Relaxed structures from a DFT study of interstitial H at the (100) twin boundary in monoclinic HfO2

They can include metastable forms and reference structures, such as a clean host or a free molecule. Learned potentials proposed many of the starting structures, and made any amorphous part.

A periodic cell (HHf96O192, charge +1), relaxed in r2SCAN:
289
Lattice="10.3634 5.2949 0 0 10.5898 0 0 0 30.2967" pbc="T T T"
O 1.335 1.286 0.278
O 1.304 3.934 0.279
O 6.485 3.934 0.279
O 1.335 6.581 0.28
O 6.517 6.581 0.279
O 1.304 9.229 0.279
O 6.486 9.229 0.279
O 6.517 11.877 0.279
Hf 2.828 2.637 1.144
Hf 4.991 5.285 1.143
Hf 10.173 5.285 1.143
Hf 2.828 7.933 1.144
Hf 8.01 7.933 1.144
Hf 4.991 10.58 1.143
Hf 10.173 10.58 1.143
Hf 8.01 13.228 1.144
O 3.487 4.356 2.194
O 4.331 7.003 2.194
O 9.513 7.003 2.194
O 3.487 9.651 2.194
O 8.668 9.651 2.194
O 4.331 12.298 2.194
O 9.512 12.298 2.194
O 8.668 14.946 2.194
O 1.747 2.593 2.886
O 0.888 5.241 2.886
O 6.069 5.241 2.886
O 1.747 7.888 2.886
O 6.929 7.888 2.886
O 0.888 10.536 2.886
O 6.07 10.536 2.886
O 6.928 13.183 2.886
Hf 0.238 1.698 3.932
Hf 2.394 4.345 3.931
Hf 7.576 4.345 3.931
Hf 0.238 6.993 3.932
Hf 5.42 6.993 3.932
Hf 2.394 9.64 3.931
Hf 7.576 9.64 3.931
Hf 5.42 12.288 3.932
O 3.947 2.983 4.8
O 3.867 5.631 4.799
O 9.048 5.631 4.799
O 3.946 8.278 4.8
O 9.128 8.278 4.8
O 3.866 10.926 4.799
O 9.048 10.926 4.8
O 9.128 13.573 4.801
O 1.276 3.123 5.322
O 1.354 5.769 5.323
O 6.535 5.769 5.322
O 1.276 8.417 5.322
O 6.458 8.418 5.321
O 1.353 11.064 5.322
O 6.536 11.065 5.323
O 6.458 13.712 5.322
Hf 2.827 1.761 6.185
Hf 4.983 4.408 6.185
Hf 2.828 7.056 6.184
Hf 8.008 7.056 6.184
Hf 4.982 9.703 6.183
Hf 10.164 9.703 6.185
Hf 8.009 12.351 6.186
Hf 10.164 14.998 6.184
O 3.471 3.516 7.229
O 4.337 6.162 7.23
O 9.519 6.163 7.229
O 3.471 8.81 7.229
O 8.652 8.811 7.229
O 4.338 11.458 7.229
O 9.519 11.458 7.229
O 8.653 14.106 7.231
O 1.75 1.745 7.935
O 0.875 4.393 7.937
O 6.058 4.392 7.938
O 1.749 7.04 7.935
O 6.93 7.04 7.935
O 0.876 9.688 7.936
O 6.057 9.688 7.936
O 6.932 12.335 7.938
Hf 0.234 0.855 8.967
Hf 2.389 3.501 8.968
Hf 5.416 6.147 8.97
Hf 0.235 6.151 8.969
Hf 2.389 8.796 8.966
Hf 7.569 8.795 8.967
Hf 5.417 11.443 8.968
Hf 7.572 14.091 8.97
O 3.943 2.138 9.843
O 3.86 4.787 9.845
O 9.044 4.789 9.846
O 3.942 7.434 9.845
O 9.123 7.436 9.844
O 3.861 10.081 9.842
O 9.04 10.085 9.842
O 9.126 12.731 9.847
O 1.271 2.281 10.364
O 1.347 4.928 10.367
O 6.531 4.925 10.369
O 1.275 7.575 10.367
O 6.455 7.572 10.366
O 1.348 10.221 10.366
O 6.529 10.22 10.368
O 6.455 12.869 10.368
Hf 4.979 3.563 11.222
Hf 2.82 6.213 11.225
Hf 8.007 6.212 11.224
Hf 4.978 8.854 11.217
Hf 10.156 8.863 11.215
Hf 2.821 11.505 11.219
Hf 8.004 11.507 11.222
Hf 10.165 14.157 11.225
O 3.466 2.668 12.272
O 4.329 5.316 12.277
O 9.503 5.31 12.287
O 3.476 7.961 12.283
O 8.657 7.963 12.28
O 4.325 10.604 12.277
O 9.508 10.615 12.28
O 8.656 13.261 12.28
O 1.717 0.907 12.959
O 6.06 3.549 12.977
O 0.872 3.561 12.966
O 1.736 6.199 12.976
O 6.918 6.202 12.974
O 0.884 8.847 12.977
O 6.07 8.842 12.969
O 6.922 11.495 12.978
Hf 2.356 2.627 13.987
Hf 0.225 5.28 14.018
Hf 5.413 5.287 14.004
Hf 2.394 7.921 14.017
Hf 7.584 7.923 14.019
Hf 5.418 10.549 13.998
Hf 0.224 10.565 14.022
Hf 7.584 13.223 14.008
O 3.903 11.907 14.848
O 3.864 3.963 14.863
O 3.919 6.617 14.893
O 9.096 6.625 14.894
O 3.891 9.266 14.895
O 9.073 9.272 14.891
O 9.094 11.921 14.893
O 9.062 14.568 14.907
O 1.326 1.334 15.423
O 1.298 3.983 15.428
O 6.454 3.986 15.425
O 1.325 6.633 15.432
O 6.511 6.632 15.432
O 1.296 9.276 15.432
O 6.487 9.283 15.426
O 6.501 11.94 15.433
Hf 4.936 2.606 16.127
Hf 2.826 5.284 16.285
Hf 7.986 5.28 16.293
Hf 4.991 7.929 16.289
Hf 10.166 7.924 16.281
Hf 2.818 10.563 16.289
Hf 8.008 10.577 16.286
Hf 10.166 13.216 16.289
O 9.509 6.196 17.346
O 8.665 8.867 17.348
O 4.342 11.522 17.32
O 9.524 11.496 17.342
O 8.607 14.109 17.35
O 3.542 3.576 17.351
O 4.333 6.221 17.352
O 3.487 8.861 17.352
O 0.898 2.676 18.023
O 1.754 5.322 18.03
O 0.875 7.983 18.038
O 6.069 8.008 18.04
O 1.753 10.622 18.038
O 6.935 10.694 18.04
O 6.937 5.341 18.056
O 5.927 13.422 18.066
H 5.165 3.381 18.341
Hf 0.249 0.938 19.077
Hf 2.387 3.578 19.082
Hf 0.245 6.223 19.08
Hf 5.428 6.258 19.092
Hf 2.392 8.865 19.086
Hf 7.592 8.886 19.089
Hf 5.383 11.467 19.104
Hf 7.673 14.218 19.148
O 3.889 2.293 19.927
O 3.97 4.93 19.934
O 9.132 4.941 19.949
O 9.058 7.593 19.949
O 3.875 7.588 19.957
O 3.943 10.228 19.951
O 9.131 10.244 19.951
O 9.082 12.89 19.965
O 6.558 12.743 20.406
O 1.371 2.156 20.465
O 1.286 4.796 20.464
O 6.47 4.807 20.485
O 1.371 7.443 20.471
O 6.553 7.46 20.476
O 1.278 10.097 20.472
O 6.451 10.095 20.469
Hf 2.84 6.155 21.346
Hf 8.018 11.459 21.347
Hf 4.997 3.513 21.358
Hf 8.015 6.176 21.364
Hf 4.99 8.801 21.363
Hf 10.175 8.811 21.351
Hf 2.826 11.455 21.358
Hf 10.196 14.098 21.373
O 3.48 4.398 22.373
O 4.355 7.043 22.382
O 9.539 7.054 22.38
O 3.473 9.698 22.381
O 8.654 9.699 22.374
O 4.359 12.342 22.366
O 9.534 12.342 22.387
O 8.665 14.996 22.376
O 0.893 3.526 23.085
O 6.084 3.52 23.08
O 1.759 6.17 23.082
O 6.942 6.177 23.092
O 0.9 8.815 23.097
O 6.072 8.818 23.091
O 1.756 11.468 23.088
O 6.934 11.466 23.077
Hf 0.245 1.772 24.141
Hf 2.403 4.416 24.135
Hf 7.59 4.415 24.138
Hf 0.249 7.057 24.143
Hf 5.426 7.062 24.143
Hf 2.408 9.712 24.146
Hf 7.585 9.712 24.135
Hf 5.428 12.357 24.136
O 3.879 3.128 24.987
O 3.951 5.776 24.994
O 9.134 5.777 24.993
O 3.879 8.424 24.994
O 9.059 8.425 24.991
O 3.952 11.073 24.991
O 9.133 11.071 24.993
O 9.062 13.719 24.992
O 1.367 2.991 25.514
O 1.282 5.635 25.513
O 6.464 5.634 25.514
O 1.367 8.284 25.52
O 6.548 8.285 25.517
O 1.282 10.933 25.515
O 6.463 10.933 25.51
O 6.548 13.578 25.511
Hf 2.836 1.704 26.393
Hf 4.992 4.349 26.391
Hf 2.836 6.997 26.396
Hf 8.017 6.997 26.393
Hf 4.994 9.645 26.394
Hf 10.172 9.645 26.393
Hf 8.017 12.293 26.393
Hf 10.174 14.94 26.393
O 4.346 2.596 27.427
O 3.481 5.242 27.429
O 8.662 5.243 27.428
O 4.346 7.891 27.429
O 9.527 7.891 27.427
O 3.481 10.538 27.427
O 8.662 10.538 27.429
O 9.527 13.186 27.429
O 1.742 1.71 28.121
O 0.901 4.357 28.121
O 6.084 4.356 28.12
O 1.741 7.004 28.122
O 6.923 7.004 28.121
O 0.902 9.652 28.122
O 6.084 9.652 28.122
O 6.922 12.299 28.12
Hf 0.239 2.638 29.181
Hf 2.402 5.285 29.181
Hf 7.584 5.286 29.18
Hf 0.239 7.933 29.182
Hf 5.421 7.933 29.182
Hf 2.403 10.581 29.18
Hf 7.585 10.581 29.181
Hf 5.42 13.228 29.181
O 3.895 3.933 30.035
O 3.927 6.582 30.035
O 9.108 6.582 30.035
O 3.895 9.229 30.035
O 9.077 9.229 30.035
O 3.927 11.877 30.035
O 9.108 11.877 30.035
O 9.077 14.524 30.035

A periodic cell (HHf96O192, charge +1), relaxed in r2SCAN:
289
Lattice="10.3634 5.2949 0 0 10.5898 0 0 0 30.2967" pbc="T T T"
O 1.293 1.311 0.233
O 1.261 3.958 0.233
O 6.443 3.958 0.233
O 1.293 6.606 0.233
O 6.474 6.606 0.233
O 1.261 9.253 0.233
O 6.443 9.253 0.233
O 6.474 11.901 0.233
Hf 2.786 2.662 1.092
Hf 4.949 5.31 1.091
Hf 10.131 5.31 1.092
Hf 2.786 7.957 1.091
Hf 7.968 7.957 1.091
Hf 4.95 10.605 1.091
Hf 10.131 10.604 1.091
Hf 7.968 13.252 1.092
O 3.447 4.38 2.148
O 4.289 7.028 2.147
O 9.47 7.028 2.147
O 3.447 9.675 2.147
O 8.63 9.675 2.148
O 4.289 12.323 2.147
O 9.47 12.322 2.147
O 8.629 14.97 2.147
O 1.708 2.62 2.84
O 0.847 5.267 2.84
O 6.028 5.267 2.84
O 1.709 7.914 2.839
O 6.891 7.915 2.84
O 0.846 10.562 2.84
O 6.028 10.562 2.839
O 6.89 13.209 2.84
Hf 0.199 1.726 3.88
Hf 2.355 4.372 3.88
Hf 7.537 4.372 3.88
Hf 0.2 7.019 3.879
Hf 5.382 7.02 3.879
Hf 2.356 9.668 3.879
Hf 7.538 9.668 3.88
Hf 5.381 12.315 3.88
O 3.909 3.01 4.755
O 3.827 5.658 4.754
O 9.009 5.66 4.754
O 3.91 8.306 4.752
O 9.092 8.307 4.755
O 3.827 10.953 4.752
O 9.01 10.953 4.756
O 9.092 13.601 4.752
O 1.24 3.151 5.278
O 1.315 5.798 5.277
O 6.497 5.798 5.276
O 1.241 8.445 5.275
O 6.423 8.445 5.276
O 1.315 11.094 5.276
O 6.498 11.093 5.275
O 6.422 13.74 5.276
Hf 2.789 1.79 6.134
Hf 4.947 4.437 6.133
Hf 2.791 7.084 6.133
Hf 7.973 7.085 6.134
Hf 4.947 9.73 6.131
Hf 10.13 9.732 6.136
Hf 7.973 12.379 6.132
Hf 10.13 15.027 6.131
O 3.435 3.546 7.183
O 4.303 6.194 7.182
O 9.483 6.192 7.183
O 3.436 8.838 7.181
O 8.622 8.838 7.187
O 4.301 11.486 7.179
O 9.48 11.485 7.189
O 8.618 14.136 7.179
O 1.718 1.774 7.897
O 0.84 4.422 7.897
O 6.021 4.424 7.89
O 1.716 7.066 7.89
O 6.902 7.07 7.893
O 0.84 9.716 7.887
O 6.025 9.716 7.886
O 6.898 12.367 7.888
Hf 0.199 0.883 8.917
Hf 2.359 3.533 8.92
Hf 0.201 6.177 8.922
Hf 5.383 6.183 8.917
Hf 2.354 8.823 8.915
Hf 7.54 8.827 8.921
Hf 5.382 11.474 8.909
Hf 7.54 14.127 8.912
O 3.914 2.172 9.791
O 3.827 4.822 9.795
O 9.008 4.822 9.797
O 3.913 7.468 9.799
O 9.102 7.472 9.809
O 3.828 10.111 9.793
O 9.015 10.105 9.823
O 9.09 12.761 9.793
O 1.245 2.314 10.335
O 1.316 4.954 10.335
O 6.498 4.961 10.32
O 1.239 7.604 10.317
O 6.429 7.61 10.321
O 1.315 10.251 10.312
O 6.496 10.258 10.312
O 6.425 12.904 10.317
Hf 4.956 3.604 11.166
Hf 2.791 6.249 11.175
Hf 7.974 6.245 11.177
Hf 4.952 8.892 11.177
Hf 10.144 8.886 11.186
Hf 2.796 11.524 11.153
Hf 7.953 11.553 11.162
Hf 10.127 14.187 11.175
O 3.445 2.693 12.217
O 4.292 5.349 12.23
O 9.475 5.347 12.236
O 3.443 8.001 12.235
O 8.643 8.001 12.248
O 4.3 10.646 12.229
O 9.487 10.674 12.232
O 8.618 13.294 12.229
O 1.7 0.923 12.903
O 6.029 3.588 12.921
O 1.697 6.241 12.92
O 6.878 6.241 12.919
O 0.853 8.874 12.919
O 6.042 8.882 12.921
O 6.888 11.526 12.918
O 0.85 3.607 13.015
Hf 2.388 2.595 13.925
Hf 0.148 5.34 13.927
Hf 5.367 5.304 13.966
Hf 2.365 7.95 13.967
Hf 7.54 7.941 13.966
Hf 0.189 10.571 13.976
Hf 5.379 10.597 13.967
Hf 7.535 13.244 13.966
O 3.827 4.046 14.844
O 3.864 9.317 14.844
O 9.054 11.943 14.837
O 3.882 11.956 14.836
O 9.032 14.58 14.844
O 9.03 6.619 14.851
O 3.895 6.694 14.851
O 9.092 9.288 14.87
O 1.271 1.31 15.366
O 6.428 3.999 15.373
O 1.292 6.594 15.375
O 6.464 6.651 15.38
O 1.265 9.259 15.376
O 6.468 9.3 15.37
O 6.467 11.947 15.379
O 1.344 3.84 15.588
Hf 4.946 2.652 16.239
Hf 7.933 5.267 16.244
Hf 4.985 7.983 16.25
Hf 2.773 10.582 16.247
H 1.874 3.423 16.328
Hf 2.853 5.416 16.273
Hf 10.026 7.862 16.28
Hf 7.967 10.597 16.256
Hf 10.127 13.231 16.253
O 3.365 3.561 17.25
O 4.331 6.238 17.306
O 9.434 6.191 17.324
O 3.439 8.858 17.292
O 8.592 8.861 17.306
O 4.28 11.522 17.288
O 9.485 11.503 17.293
O 8.603 14.137 17.29
O 0.844 2.676 17.976
O 6.877 5.335 17.993
O 1.731 5.367 17.998
O 0.843 7.989 17.985
O 6.031 8.003 18.004
O 1.692 10.625 17.984
O 6.886 10.653 17.99
O 5.993 13.305 17.988
Hf 0.198 6.239 19.044
Hf 2.355 8.883 19.043
Hf 5.366 11.537 19.036
Hf 7.53 14.176 19.045
Hf 0.198 0.931 19.06
Hf 2.346 3.593 19.062
Hf 5.395 6.246 19.071
Hf 7.533 8.894 19.067
O 3.82 2.31 19.898
O 9.082 4.945 19.905
O 3.906 4.95 19.893
O 3.832 7.6 19.904
O 9.011 7.598 19.905
O 9.084 10.248 19.903
O 3.897 10.25 19.899
O 9.008 12.892 19.9
O 1.313 2.168 20.422
O 1.23 4.811 20.421
O 6.417 4.819 20.432
O 1.318 7.462 20.422
O 6.504 7.467 20.437
O 1.232 10.109 20.425
O 6.407 10.116 20.426
O 6.494 12.759 20.414
Hf 4.944 3.527 21.302
Hf 2.79 6.177 21.302
Hf 7.975 6.172 21.31
Hf 4.94 8.827 21.306
Hf 10.12 8.822 21.308
Hf 2.787 11.47 21.305
Hf 7.967 11.473 21.3
Hf 10.124 14.113 21.303
O 3.427 4.418 22.327
O 8.613 4.417 22.337
O 4.303 7.066 22.332
O 9.488 7.066 22.335
O 3.426 9.716 22.333
O 8.604 9.713 22.33
O 4.305 12.361 22.328
O 9.484 12.359 22.332
O 1.707 0.895 23.04
O 0.842 3.543 23.039
O 6.024 3.543 23.038
O 1.708 6.189 23.036
O 6.891 6.19 23.042
O 0.844 8.835 23.038
O 6.021 8.839 23.041
O 6.889 11.486 23.038
Hf 0.198 1.787 24.091
Hf 2.354 4.435 24.086
Hf 7.535 4.434 24.09
Hf 0.197 7.082 24.087
Hf 5.379 7.082 24.088
Hf 2.352 9.729 24.089
Hf 7.534 9.73 24.088
Hf 5.379 12.377 24.087
O 3.829 3.149 24.944
O 3.904 5.796 24.945
O 9.086 5.795 24.947
O 3.828 8.443 24.946
O 9.01 8.444 24.946
O 3.904 11.091 24.945
O 9.086 11.09 24.945
O 9.01 13.738 24.947
O 1.317 3.01 25.468
O 1.235 5.657 25.466
O 6.416 5.657 25.47
O 1.316 8.304 25.468
O 6.498 8.305 25.468
O 1.235 10.952 25.469
O 6.416 10.952 25.468
O 6.498 13.599 25.468
Hf 2.789 1.724 26.341
Hf 4.944 4.371 26.341
Hf 2.789 7.018 26.34
Hf 7.97 7.018 26.341
Hf 4.944 9.666 26.341
Hf 10.126 9.666 26.34
Hf 7.971 12.313 26.34
Hf 10.126 14.96 26.342
O 4.298 2.619 27.382
O 3.436 5.266 27.381
O 8.618 5.266 27.383
O 4.298 7.913 27.382
O 9.48 7.913 27.382
O 3.436 10.561 27.382
O 8.618 10.561 27.382
O 9.479 13.208 27.383
O 1.697 1.733 28.074
O 0.855 4.38 28.074
O 6.037 4.38 28.074
O 1.697 7.027 28.074
O 6.879 7.028 28.075
O 0.855 9.675 28.074
O 6.037 9.675 28.074
O 6.879 12.322 28.074
Hf 0.195 2.662 29.128
Hf 2.358 5.309 29.129
Hf 7.54 5.309 29.129
Hf 0.195 7.957 29.129
Hf 5.376 7.957 29.128
Hf 2.358 10.604 29.129
Hf 7.54 10.604 29.129
Hf 5.377 13.252 29.129
O 3.852 3.958 29.989
O 3.883 6.605 29.988
O 9.065 6.606 29.989
O 3.852 9.253 29.988
O 9.033 9.253 29.989
O 3.883 11.901 29.989
O 9.065 11.9 29.989
O 9.033 14.548 29.989

A periodic cell (HHf96O192, charge +1), relaxed in r2SCAN:
289
Lattice="10.3634 5.2949 0 0 10.5898 0 0 0 30.2967" pbc="T T T"
O 1.197 1.186 0.144
O 1.165 3.833 0.144
O 6.347 3.833 0.144
O 1.197 6.481 0.145
O 6.379 6.481 0.145
O 1.165 9.128 0.144
O 6.347 9.128 0.144
O 6.379 11.776 0.144
Hf 2.691 2.537 0.999
Hf 4.854 5.185 1.001
Hf 10.037 5.185 1.001
Hf 2.691 7.832 1.002
Hf 7.873 7.832 1.001
Hf 4.854 10.48 1.001
Hf 10.036 10.48 1.002
Hf 7.872 13.127 1
O 3.352 4.257 2.058
O 4.194 6.904 2.058
O 9.377 6.904 2.058
O 3.353 9.551 2.06
O 8.534 9.552 2.058
O 4.194 12.199 2.058
O 9.376 12.2 2.059
O 8.534 14.847 2.058
O 1.616 2.496 2.75
O 0.75 5.142 2.753
O 5.932 5.142 2.751
O 1.615 7.79 2.753
O 6.797 7.791 2.752
O 0.753 10.437 2.751
O 5.933 10.438 2.751
O 6.796 13.086 2.75
Hf 0.109 1.6 3.787
Hf 2.262 4.249 3.789
Hf 7.443 4.249 3.788
Hf 0.105 6.897 3.79
Hf 5.288 6.897 3.789
Hf 2.262 9.542 3.791
Hf 7.443 9.546 3.788
Hf 5.287 12.191 3.788
O 3.817 2.887 4.664
O 3.733 5.534 4.663
O 8.917 5.537 4.662
O 3.818 8.182 4.667
O 9.002 8.185 4.662
O 3.734 10.83 4.666
O 8.914 10.832 4.666
O 8.996 13.479 4.665
O 1.149 3.026 5.188
O 1.223 5.676 5.189
O 6.406 5.677 5.185
O 1.145 8.321 5.19
O 6.331 8.324 5.187
O 1.223 10.969 5.187
O 6.402 10.971 5.188
O 6.329 13.617 5.186
Hf 2.699 1.664 6.042
Hf 4.855 4.313 6.038
Hf 2.698 6.961 6.045
Hf 7.886 6.966 6.035
Hf 4.858 9.611 6.046
Hf 10.037 9.608 6.04
Hf 7.877 12.258 6.045
Hf 10.032 14.904 6.041
O 3.347 3.421 7.093
O 4.218 6.074 7.086
O 9.391 6.072 7.092
O 3.335 8.726 7.088
O 8.528 8.722 7.094
O 4.21 11.366 7.096
O 9.392 11.365 7.094
O 8.528 14.008 7.097
O 1.623 1.647 7.803
O 0.744 4.294 7.801
O 5.944 4.302 7.79
O 1.632 6.943 7.814
O 6.824 6.952 7.795
O 0.741 9.595 7.799
O 5.928 9.591 7.806
O 6.807 12.239 7.805
Hf 0.099 0.762 8.833
Hf 2.261 3.396 8.821
Hf 0.1 6.049 8.823
Hf 5.326 6.056 8.804
Hf 2.257 8.724 8.817
Hf 7.453 8.708 8.835
Hf 5.288 11.35 8.834
Hf 7.447 13.994 8.835
O 3.817 2.054 9.715
O 3.751 4.709 9.684
O 8.913 4.697 9.711
O 9.001 7.345 9.716
O 3.845 7.359 9.666
O 3.729 9.996 9.713
O 8.923 9.992 9.729
O 9.009 12.639 9.714
O 1.144 2.186 10.236
O 1.245 4.834 10.222
O 6.401 4.833 10.232
O 1.164 7.47 10.242
O 6.336 7.482 10.229
O 1.214 10.124 10.233
O 6.407 10.131 10.234
O 6.329 12.774 10.236
Hf 2.745 6.144 10.936
Hf 4.845 3.465 11.095
Hf 7.879 6.119 11.09
Hf 4.861 8.777 11.095
Hf 10.047 8.765 11.104
Hf 2.69 11.411 11.096
Hf 7.879 11.42 11.097
Hf 10.033 14.056 11.094
O 4.152 5.215 12.15
O 9.388 5.211 12.149
O 3.329 7.858 12.12
O 4.204 10.518 12.148
O 8.508 13.174 12.142
O 3.331 2.568 12.152
O 8.527 7.879 12.151
O 9.441 10.561 12.15
O 5.928 3.458 12.833
O 6.774 6.104 12.826
O 0.745 8.671 12.848
O 5.933 8.75 12.84
O 1.604 11.364 12.844
O 6.796 11.389 12.839
O 0.744 3.446 12.86
O 1.756 5.947 12.868
H 2.51 5.399 13.16
Hf 2.249 2.497 13.901
Hf 5.287 5.17 13.891
Hf 7.431 7.81 13.887
Hf 2.305 7.887 13.914
Hf 0.082 10.457 13.898
Hf 5.282 10.476 13.891
Hf 7.437 13.117 13.888
Hf 0.004 5.131 13.953
O 3.722 3.894 14.732
O 3.77 6.529 14.739
O 3.749 9.18 14.747
O 8.961 6.517 14.754
O 8.921 9.169 14.759
O 3.779 11.821 14.761
O 8.937 11.812 14.762
O 8.933 14.458 14.754
O 1.178 6.525 15.225
O 1.181 1.22 15.297
O 1.143 3.871 15.311
O 6.333 3.877 15.286
O 6.366 6.517 15.285
O 1.169 9.176 15.291
O 6.338 9.169 15.292
O 6.361 11.82 15.291
Hf 4.845 2.528 16.165
Hf 2.674 5.172 16.174
Hf 7.865 5.166 16.167
Hf 4.856 7.817 16.172
Hf 10.026 7.806 16.182
Hf 2.681 10.478 16.177
Hf 7.838 10.471 16.185
Hf 10.03 13.109 16.159
O 3.336 3.457 17.202
O 4.189 6.099 17.202
O 9.369 6.093 17.216
O 3.343 8.749 17.202
O 8.513 8.745 17.209
O 4.187 11.402 17.215
O 9.376 11.388 17.2
O 8.523 14.036 17.205
O 0.747 2.562 17.905
O 1.597 5.215 17.898
O 6.781 5.213 17.897
O 0.755 7.856 17.886
O 5.929 7.861 17.9
O 1.6 10.51 17.904
O 6.778 10.513 17.91
O 5.927 13.158 17.897
Hf 0.094 0.812 18.966
Hf 2.252 3.463 18.96
Hf 0.091 6.111 18.957
Hf 5.276 6.109 18.957
Hf 2.254 8.756 18.954
Hf 7.436 8.755 18.965
Hf 5.27 11.411 18.965
Hf 7.434 14.052 18.955
O 3.727 2.18 19.814
O 3.801 4.826 19.81
O 8.983 4.823 19.814
O 3.728 7.473 19.81
O 8.91 7.472 19.815
O 3.8 10.12 19.813
O 8.982 10.119 19.811
O 8.91 12.766 19.809
O 1.216 2.038 20.338
O 1.132 4.686 20.332
O 6.313 4.687 20.333
O 1.215 7.334 20.329
O 6.397 7.332 20.333
O 1.133 9.979 20.335
O 6.313 9.981 20.338
O 6.398 12.631 20.335
Hf 4.843 3.401 21.214
Hf 2.687 6.048 21.211
Hf 7.869 6.046 21.214
Hf 4.842 8.694 21.213
Hf 10.025 8.694 21.215
Hf 2.688 11.341 21.215
Hf 7.869 11.342 21.213
Hf 10.024 13.988 21.213
O 3.328 4.292 22.242
O 4.202 6.938 22.242
O 9.385 6.938 22.244
O 3.329 9.586 22.244
O 8.51 9.586 22.243
O 4.204 12.233 22.242
O 9.385 12.232 22.242
O 8.51 14.88 22.244
O 1.608 6.061 22.948
O 0.743 8.708 22.949
O 5.925 8.709 22.95
O 0.743 3.414 22.95
O 5.924 3.415 22.95
O 6.789 6.061 22.95
O 1.608 11.356 22.951
O 6.79 11.357 22.95
Hf 0.098 1.659 23.998
Hf 2.254 4.307 23.997
Hf 7.436 4.307 23.998
Hf 0.098 6.954 23.996
Hf 5.28 6.955 23.997
Hf 2.254 9.601 23.998
Hf 7.436 9.602 23.997
Hf 5.28 12.249 23.997
O 3.73 3.021 24.857
O 3.806 5.668 24.856
O 8.987 5.668 24.857
O 3.73 8.316 24.858
O 8.911 8.316 24.858
O 3.806 10.963 24.857
O 8.988 10.963 24.857
O 8.912 13.611 24.858
O 1.218 2.882 25.379
O 1.137 5.53 25.379
O 6.318 5.53 25.38
O 1.218 8.177 25.379
O 6.399 8.177 25.379
O 1.137 10.825 25.38
O 6.319 10.825 25.38
O 6.4 13.472 25.379
Hf 2.691 1.597 26.25
Hf 2.691 6.892 26.25
Hf 7.873 12.186 26.25
Hf 4.847 4.244 26.25
Hf 7.872 6.892 26.25
Hf 4.847 9.539 26.25
Hf 10.028 9.539 26.25
Hf 10.028 14.834 26.251
O 4.2 2.492 27.293
O 3.34 5.14 27.293
O 8.521 5.14 27.294
O 4.2 7.787 27.294
O 9.381 7.787 27.294
O 3.34 10.435 27.293
O 8.521 10.435 27.293
O 9.381 13.082 27.294
O 1.601 1.607 27.985
O 0.758 4.254 27.985
O 5.94 4.254 27.985
O 1.601 6.902 27.985
O 6.782 6.902 27.986
O 0.758 9.549 27.985
O 5.94 9.549 27.985
O 6.783 12.196 27.985
Hf 0.098 2.537 29.038
Hf 2.261 5.184 29.039
Hf 7.443 5.184 29.039
Hf 0.098 7.831 29.038
Hf 5.28 7.832 29.038
Hf 2.261 10.479 29.038
Hf 7.443 10.479 29.039
Hf 5.28 13.126 29.038
O 3.756 3.833 29.9
O 3.787 6.48 29.901
O 8.969 6.48 29.9
O 3.756 9.128 29.901
O 8.938 9.128 29.9
O 3.787 11.775 29.9
O 8.969 11.775 29.901
O 8.938 14.423 29.9
